{"compound": "orthorhombic BaAg2ZrTe4", "space_group": "No. 35", "system": "uniaxial strain ε = +1% along [100]", "method": "SevenNet-l3i5 (machine-learned potential)", "remark": "without LO-TO splitting", "highest zone-center phonon [cm-1]": 229}
{"compound": "cubic CuAl3", "space_group": "No. 221", "method": "MACE-MPA-0 (machine-learned potential)", "volume [Å³/atom]": 15.0}
{"compound": "In5Al3P7As", "space_group": "Cm", "system": "-3% biaxial strain in the (001) plane", "method": "PBEsol", "energy relative to the unstrained cell [meV/atom]": 14.10, "mean in-plane stress, positive in tension [GPa]": -3.258}
{"compound": "hexagonal CsRb2Cr2F9", "space_group": "No. 194", "method": "PBE+U", "magnetic moment [μB/atom]": 0.00}